Simulation summary

formula, system, functional, remark, length of the breaking Rh-C bond in the transition state [Å], "rigid-slab imaginary frequency at the first-order saddle point, given as a positive number [cm^-1]", net atomic Bader charges summed over the adsorbate in the transition state [e], ZPVE correction to the forward barrier height [eV]
reaction Rh(EtCp)(cod)* → Rh(EtCp)* + cod* on Rh(211), "cod: 1,5-cyclooctadiene", rev-vdW-DF2, "the barrier may be far too high, as the path may not begin at the reactant's lowest pose; DFT didn't follow the whole path", 2.22, 14, -0.20, -0.03